{"compound": "AlGaIn₄N₆", "space_group": "#156", "system": "neutral vacant In site (site 3 of 4), 36-atom cell, chemical potentials of the pure elements", "method": "r2SCAN", "remark": "doubtful: it includes the strain energy of another functional's geometry", "energy of formation [eV]": 6.10}
{"compound": "Au₆Cu(112̄0) surface", "space_group": "#166", "system": "d_slab = 7.3 Å", "method": "PBE", "average nearest-neighbour interatomic distance [angstrom]": 2.750, "z_max − z_min of the slab's atomic positions [angstrom]": 5.725, "shortest interatomic distance d_min [angstrom]": 2.542}